crystal  method  remark  result
amorphous Sn76Mg19Ga5 oxide  r²SCAN+rVV10  a learned potential made the glass  isochoric specific heat capacity from harmonic phonons at 500 K 0.488 kJ/(kg K); isochoric specific heat capacity from harmonic phonons at 600 K 0.505 kJ/(kg K)
a-La$_{0.5}$Nb$_{0.24}$Zr$_{0.21}$Hf$_{0.05}$O$_{1.87}$  r²SCAN+rVV10  a learned potential made the glass  isochoric specific heat capacity from harmonic phonons at 500 K 0.435 kJ/(kg K); isochoric specific heat capacity from harmonic phonons at 600 K 0.447 kJ/(kg K)
a-SiMgCaO$_x$N$_y$ (Si:Mg:Ca = 58:34:8, O:N = 76:24)  r²SCAN+rVV10  a learned potential made the glass  isochoric specific heat capacity from harmonic phonons at 500 K 0.988 kJ/(kg K); isochoric specific heat capacity from harmonic phonons at 600 K 1.04 kJ/(kg K)
a-Si$_{0.4}$Al$_{0.36}$La$_{0.24}$O$_{1.7}$  r²SCAN+rVV10  a learned potential made the glass  isochoric specific heat capacity from harmonic phonons at 500 K 0.686 kJ/(kg K); isochoric specific heat capacity from harmonic phonons at 600 K 0.721 kJ/(kg K)
amorphous Zr79La21 oxynitride with 11% N  r²SCAN+rVV10  a learned potential made the glass  isochoric specific heat capacity from harmonic phonons at 100 K 0.174 kJ/(kg K); isochoric specific heat capacity from harmonic phonons at 150 K 0.265 kJ/(kg K); isochoric specific heat capacity from harmonic phonons at 200 K 0.334 kJ/(kg K); isochoric specific heat capacity from harmonic phonons at 250 K 0.384 kJ/(kg K); isochoric specific heat capacity from harmonic phonons at room temperature 0.419 kJ/(kg K); isochoric specific heat capacity from harmonic phonons at 400 K 0.463 kJ/(kg K)
amorphous W$_{0.56}$Cu$_{0.39}$P$_{0.05}$ alloy  DFT-r2SCAN  a learned potential made the glass; some cells are partly ordered  isochoric specific heat capacity from harmonic phonons at 500 K 0.189 kJ/(kg K); isochoric specific heat capacity from harmonic phonons at 600 K 0.190 kJ/(kg K)
a-SiZrO$_x$N$_y$ (Si:Zr = 90:10, O:N = 24:76)  r²SCAN+rVV10  a learned potential made the glass  isochoric specific heat capacity from harmonic phonons at 500 K 0.861 kJ/(kg K); isochoric specific heat capacity from harmonic phonons at 600 K 0.922 kJ/(kg K)
amorphous Si56B25P10Li9 oxide  r²SCAN+rVV10  a learned potential made the glass; the cells have voids  isochoric specific heat capacity from harmonic phonons at 100 K 0.290 kJ/(kg K); isochoric specific heat capacity from harmonic phonons at 150 K 0.445 kJ/(kg K); isochoric specific heat capacity from harmonic phonons at 200 K 0.578 kJ/(kg K); isochoric specific heat capacity from harmonic phonons at 250 K 0.692 kJ/(kg K); isochoric specific heat capacity from harmonic phonons at room temperature 0.789 kJ/(kg K); isochoric specific heat capacity from harmonic phonons at 400 K 0.941 kJ/(kg K)
a-Zn$_{0.56}$In$_{0.24}$Si$_{0.2}$O$_{1.32}$  r²SCAN+rVV10  a learned potential made the glass  isochoric specific heat capacity from harmonic phonons at 100 K 0.220 kJ/(kg K); isochoric specific heat capacity from harmonic phonons at 150 K 0.313 kJ/(kg K); isochoric specific heat capacity from harmonic phonons at 200 K 0.383 kJ/(kg K); isochoric specific heat capacity from harmonic phonons at 250 K 0.437 kJ/(kg K); isochoric specific heat capacity from harmonic phonons at room temperature 0.477 kJ/(kg K); isochoric specific heat capacity from harmonic phonons at 400 K 0.530 kJ/(kg K)
amorphous Fe$_{0.76}$Zr$_{0.08}$B$_{0.16}$ alloy  DFT-r2SCAN  a learned potential made the glass  isochoric specific heat capacity from harmonic phonons at 100 K 0.231 kJ/(kg K); isochoric specific heat capacity from harmonic phonons at 150 K 0.320 kJ/(kg K); isochoric specific heat capacity from harmonic phonons at 200 K 0.371 kJ/(kg K); isochoric specific heat capacity from harmonic phonons at 250 K 0.403 kJ/(kg K); isochoric specific heat capacity from harmonic phonons at room temperature 0.423 kJ/(kg K); isochoric specific heat capacity from harmonic phonons at 400 K 0.447 kJ/(kg K)
a-In$_2$O$_3$–SnO$_2$–ZnO (80.5 mol% In$_2$O$_3$, 16.5 mol% SnO$_2$, 3.1 mol% ZnO)  r²SCAN+rVV10  a learned potential made the glass  isochoric specific heat capacity from harmonic phonons at 100 K 0.164 kJ/(kg K); isochoric specific heat capacity from harmonic phonons at 150 K 0.237 kJ/(kg K); isochoric specific heat capacity from harmonic phonons at 200 K 0.293 kJ/(kg K); isochoric specific heat capacity from harmonic phonons at 250 K 0.333 kJ/(kg K); isochoric specific heat capacity from harmonic phonons at room temperature 0.362 kJ/(kg K); isochoric specific heat capacity from harmonic phonons at 400 K 0.397 kJ/(kg K)
a-Ge$_{0.32}$Te$_{0.68}$  r²SCAN+rVV10  a learned potential made the glass  isochoric specific heat capacity from harmonic phonons at 100 K 0.181 kJ/(kg K); isochoric specific heat capacity from harmonic phonons at 150 K 0.203 kJ/(kg K); isochoric specific heat capacity from harmonic phonons at 200 K 0.213 kJ/(kg K); isochoric specific heat capacity from harmonic phonons at 250 K 0.217 kJ/(kg K); isochoric specific heat capacity from harmonic phonons at room temperature 0.220 kJ/(kg K); isochoric specific heat capacity from harmonic phonons at 400 K 0.223 kJ/(kg K)
a-In$_{0.62}$Ga$_{0.38}$O$_x$  r²SCAN+rVV10  a learned potential made the glass  isochoric specific heat capacity from harmonic phonons at 100 K 0.176 kJ/(kg K); isochoric specific heat capacity from harmonic phonons at 150 K 0.257 kJ/(kg K); isochoric specific heat capacity from harmonic phonons at 200 K 0.319 kJ/(kg K); isochoric specific heat capacity from harmonic phonons at 250 K 0.364 kJ/(kg K); isochoric specific heat capacity from harmonic phonons at room temperature 0.397 kJ/(kg K); isochoric specific heat capacity from harmonic phonons at 400 K 0.439 kJ/(kg K)
a-Sn$_{0.64}$Zr$_{0.3}$Zn$_{0.06}$O$_{1.94}$  r²SCAN+rVV10  a learned potential made the glass  isochoric specific heat capacity from harmonic phonons at 100 K 0.162 kJ/(kg K); isochoric specific heat capacity from harmonic phonons at 150 K 0.248 kJ/(kg K); isochoric specific heat capacity from harmonic phonons at 200 K 0.315 kJ/(kg K); isochoric specific heat capacity from harmonic phonons at 250 K 0.365 kJ/(kg K); isochoric specific heat capacity from harmonic phonons at room temperature 0.401 kJ/(kg K); isochoric specific heat capacity from harmonic phonons at 400 K 0.447 kJ/(kg K)
a-Si$_{0.71}$B$_{0.24}$P$_{0.05}$O$_{1.905}$  r²SCAN+rVV10  a learned potential made the glass; the cells have voids  isochoric specific heat capacity from harmonic phonons at 100 K 0.276 kJ/(kg K); isochoric specific heat capacity from harmonic phonons at 150 K 0.424 kJ/(kg K); isochoric specific heat capacity from harmonic phonons at 200 K 0.551 kJ/(kg K); isochoric specific heat capacity from harmonic phonons at 250 K 0.661 kJ/(kg K); isochoric specific heat capacity from harmonic phonons at room temperature 0.756 kJ/(kg K); isochoric specific heat capacity from harmonic phonons at 400 K 0.905 kJ/(kg K)
a-Si$_{0.67}$B$_{0.28}$P$_{0.05}$O$_{1.885}$  r²SCAN+rVV10  a learned potential made the glass  isochoric specific heat capacity from harmonic phonons at 100 K 0.278 kJ/(kg K); isochoric specific heat capacity from harmonic phonons at 150 K 0.427 kJ/(kg K); isochoric specific heat capacity from harmonic phonons at 200 K 0.556 kJ/(kg K); isochoric specific heat capacity from harmonic phonons at 250 K 0.667 kJ/(kg K); isochoric specific heat capacity from harmonic phonons at room temperature 0.762 kJ/(kg K); isochoric specific heat capacity from harmonic phonons at 400 K 0.912 kJ/(kg K)
a-Si$_{0.81}$Al$_{0.12}$B$_{0.07}$O$_{1.905}$  r²SCAN+rVV10  a learned potential made the glass; the cells have voids  isochoric specific heat capacity from harmonic phonons at 500 K 0.985 kJ/(kg K); isochoric specific heat capacity from harmonic phonons at 600 K 1.05 kJ/(kg K)
a-Hf$_{0.68}$Zr$_{0.23}$Al$_{0.09}$O$_{1.955}$  r²SCAN+rVV10  a learned potential made the glass  isochoric specific heat capacity from harmonic phonons at 500 K 0.372 kJ/(kg K); isochoric specific heat capacity from harmonic phonons at 600 K 0.385 kJ/(kg K)
a-Si$_{0.95}$Zr$_{0.05}$O$_2$  r²SCAN+rVV10  a learned potential made the glass  isochoric specific heat capacity from harmonic phonons at 100 K 0.250 kJ/(kg K); isochoric specific heat capacity from harmonic phonons at 150 K 0.394 kJ/(kg K); isochoric specific heat capacity from harmonic phonons at 200 K 0.516 kJ/(kg K); isochoric specific heat capacity from harmonic phonons at 250 K 0.618 kJ/(kg K); isochoric specific heat capacity from harmonic phonons at room temperature 0.705 kJ/(kg K); isochoric specific heat capacity from harmonic phonons at 400 K 0.837 kJ/(kg K)
a-Zn$_{0.5}$Sn$_{0.38}$Ga$_{0.12}$O$_{1.44}$  r²SCAN+rVV10  a learned potential made the glass  isochoric specific heat capacity from harmonic phonons at 100 K 0.192 kJ/(kg K); isochoric specific heat capacity from harmonic phonons at 150 K 0.280 kJ/(kg K); isochoric specific heat capacity from harmonic phonons at 200 K 0.347 kJ/(kg K); isochoric specific heat capacity from harmonic phonons at 250 K 0.396 kJ/(kg K); isochoric specific heat capacity from harmonic phonons at room temperature 0.432 kJ/(kg K); isochoric specific heat capacity from harmonic phonons at 400 K 0.478 kJ/(kg K)
a-Si–N (85 at.% Si and 15 at.% N, 2.255 g/cm3)  r²SCAN+rVV10  a learned potential made the glass  isochoric specific heat capacity from harmonic phonons at 500 K 0.862 kJ/(kg K); isochoric specific heat capacity from harmonic phonons at 600 K 0.889 kJ/(kg K)
a-Nb$_{0.62}$Ti$_{0.2}$W$_{0.11}$Si$_{0.07}$O$_{2.42}$  r²SCAN+rVV10  a learned potential made the glass; the cells have voids  isochoric specific heat capacity from harmonic phonons at 100 K 0.199 kJ/(kg K); isochoric specific heat capacity from harmonic phonons at 150 K 0.299 kJ/(kg K); isochoric specific heat capacity from harmonic phonons at 200 K 0.378 kJ/(kg K); isochoric specific heat capacity from harmonic phonons at 250 K 0.438 kJ/(kg K); isochoric specific heat capacity from harmonic phonons at room temperature 0.483 kJ/(kg K); isochoric specific heat capacity from harmonic phonons at 400 K 0.544 kJ/(kg K)
a-Sn$_{0.57}$Al$_{0.35}$Zn$_{0.08}$O$_{1.745}$  r²SCAN+rVV10  a learned potential made the glass  isochoric specific heat capacity from harmonic phonons at 500 K 0.543 kJ/(kg K); isochoric specific heat capacity from harmonic phonons at 600 K 0.564 kJ/(kg K)
a-B$_{0.62}$C$_{0.09}$N$_{0.29}$ (3.236 g/cm3)  r²SCAN+rVV10  a learned potential made the glass; the glass is under strong stress  isochoric specific heat capacity from harmonic phonons at 500 K 1.37 kJ/(kg K); isochoric specific heat capacity from harmonic phonons at 600 K 1.54 kJ/(kg K)